DFT results

trigonal GeSi3 (P3m1) | GFN1-xTB (tight binding) | theoretical occupied-unoccupied gap 0.183 eV
monoclinic In4AlAsSb4 (Cm), cadmium on the indium site (Cd_In) (site 1 of 4), sublattice concentration 1/12 | DFT (PBEsol) | theoretical occupied-unoccupied gap 0.000 eV
monoclinic GaAl5P4Sb2 (Cm), magnesium on the aluminum site (Mg_Al) (site 3 of 5), 10% Mg-doped | rSCAN | theoretical occupied-unoccupied gap 0.000 eV
HfTe2, neutral tellurium antisite on the hafnium site (Te_Hf) in a sheet, simulation box of 36 atoms | hybrid DFT (HSE06) | theoretical occupied-unoccupied gap 0.000 eV
rhombohedral Sn4S7Se (R3m), arsenic on the sulfur site (As_S) (site 2 of 3), 14.3% As-doped | hybrid DFT (HSE06) (remark: doubtful: the step to a band edge, which was taken from another method's bands, may not hold here) | theoretical occupied-unoccupied gap 0.000 eV
trigonal Cu2InGaO4 (P-3m1), chlorine on the oxygen site (Cl_O) (next to 1 Cu), 6.25% Cl-doped | PBE+U | theoretical occupied-unoccupied gap 0.000 eV
hexagonal Ti3Al (P6_3/mmc), gallium on the aluminum site (Ga_Al), sublattice concentration 1/6 | DFT (PBEsol) | theoretical occupied-unoccupied gap 0.000 eV
orthorhombic InAl2P3 (Pmm2), neutral aluminum vacancy (V_Al) (site 3 of 3), simulation box of 24 atoms | DFT (r2SCAN) | theoretical occupied-unoccupied gap 0.000 eV
monoclinic SiGe (Cm) | GFN1-xTB (tight binding) | theoretical occupied-unoccupied gap 0.043 eV
monoclinic In2Al3As4Sb (Cm), selenium on the arsenic site (Se_As) (site 4 of 4), sublattice concentration 1/12 | DFT (PBE) | theoretical occupied-unoccupied gap 0.000 eV
rhombohedral MgIn2Se4 (R-3m) | DFT (LDA) | theoretical occupied-unoccupied gap 0.088 eV
Sb2Te3, neutral tellurium vacancy (V_Te) (3-fold site) in a sheet, simulation box of 35 atoms | hybrid DFT (HSE06) | theoretical occupied-unoccupied gap 0.489 eV
orthorhombic Ba3ZrTi2O9 (Amm2), phosphorus on the oxygen site (P_O) (next to 2 Ti), 5.56% P-doped | DFT (PBEsol) | theoretical occupied-unoccupied gap 0.000 eV
hexagonal RbSn2AsBr2 (P-6m2), sulfur on the bromine site (S_Br), sublattice concentration 1/8 | DFT (PBEsol) (remark: doubtful: the moment doesn't fit the electron count, so bands are partly filled on this k-mesh) | theoretical occupied-unoccupied gap 0.000 eV
trigonal Cd3Hg3Se5Te (P3m1) | DFT (r2SCAN) | theoretical occupied-unoccupied gap 0.000 eV
In2Ga3Sb5 (P1) | HSE03 | theoretical occupied-unoccupied gap 0.072 eV
rhombohedral Sn2SSe (R-3m) | DFT (PBEsol) (remark: doubtful: the k-points may have missed a band edge, or a crossing of bands) | theoretical occupied-unoccupied gap 0.065 eV
cubic SnGe5N8 (F-43m), neutral germanium vacancy (V_Ge) (6-fold site), simulation box of 28 atoms | DFT (PBE) | theoretical occupied-unoccupied gap 0.000 eV
Ga3SbAs2 (P3m1), Pb substituting for Ga (next to 3 As and 1 Sb), 8.33% Pb | HSEsol | theoretical occupied-unoccupied gap 0.000 eV
tetragonal TiBrCl (P4/nmm), neutral titanium antisite on the bromine site (Ti_Br), simulation box of 24 atoms | DFT (LDA) | theoretical occupied-unoccupied gap 0.000 eV
C, substitutional silicon atom (Si_C) in a sheet, 5.56% Si-doped | LAK | theoretical occupied-unoccupied gap 0.072 eV
GeSi15 (Cm), neutral Si vacancy (site 14 of 15), 48-atom cell | DFT (PBEsol) | theoretical occupied-unoccupied gap 0.000 eV
orthorhombic InAlGa2Sb4 (Pmm2) | WC | theoretical occupied-unoccupied gap 0.000 eV
In3GaN4 (P3m1), neutral In vacancy (site 2 of 3), 32-atom cell | DFT (PBE) | theoretical occupied-unoccupied gap 0.000 eV